Q: What does r²SCAN give for Lu6P3TeSe2 (C2/m)?
A: The average nearest-neighbor distance at the 6-coordinate Lu site is 2.826 angstrom.

Q: What does r²SCAN give for LuSbO4 (P2_1/c)?
A: The average nearest-neighbor distance at the 6-coordinate Lu site is 2.218 angstrom.

Q: What does r²SCAN give for lutetium sulfide (C2/c)?
A: The average nearest-neighbor distance at the 6-coordinate Lu site is 2.676 angstrom.

Task: estimate the r²SCAN result for Lu6N3S2O (C2/m).
Answer: average nearest-neighbor distance at the 6-coordinate Lu site 2.481 angstrom